{"compound": "CoW(PO4)2", "space_group": "P21/m", "method": "r2SCAN+U", "effective hole mass parallel to a [mₑ]": 3.3, "effective hole mass parallel to b [mₑ]": 12}
{"compound": "RbTlCo2Br8", "space_group": "P-1", "method": "r2SCAN+U+rVV10", "effective mass of holes at an angle of 11° to [110] [mₑ]": 2.4, "effective mass of holes at an angle of 15° to [1−10] [mₑ]": 3.2, "hole effective mass m_h* at 11° from the (001) normal [mₑ]": 9.1}